## the Al-terminated θ-CuAl2(110) / 11 atomic planes of Ta-terminated rock-salt TaN(111) / Al-terminated θ-CuAl2(110) junction, listed from the bottom up, matched at 3:7:3 surface cells, strained by up to 2.1%, each crystal's close-packed rows turned from the last one's by 17° then 17°
DFT-r2SCAN results
remark: an idealized interface; a lower structure may exist
net Q$_{Bader}$/A of the bottom CuAl$_{2}$: -2.4 e/nm²
Q$_{Bader}$/A of the TaN: 4.9 e/nm²
Bader-partitioned net charge per unit area of the upper CuAl$_{2}$: -2.5 e/nm²